According to r2SCAN+rVV10, BiIn2MnS6 (space group P21/m, no. 11) has an average on-site harmonic force constant for bismuth of 109 N/m, an average on-site harmonic force constant for manganese of 170 N/m, an average on-site harmonic force constant for indium of 121 N/m and an average on-site harmonic force constant for sulfur of 111 N/m.